Within r2SCAN meta-GGA, the (B_Ga–In_Ga) defect complex in wurtzite GaN (charge 0, C1 symmetry, local vibrational mode: the 5th highest of 7 found about its light atoms, in a phonon gap) (remark: the defect has a further local mode, which wasn't calculated) is found to have a share of the mode's kinetic energy (on the defect's B) of 0.22, a share of the mode's kinetic energy (on an N 1.62 Å from the defect's B) of 0.19, a share of the mode's kinetic energy (on an N 1.68 Å from the defect's B) of 0.15, a share of the mode's kinetic energy (on an N 1.64 Å from the defect's B) of 0.14, a share of the mode's kinetic energy (on an N 1.69 Å from the defect's B) of 0.12 and an angle of the motion from the c axis (for the defect's B) of 80 degrees.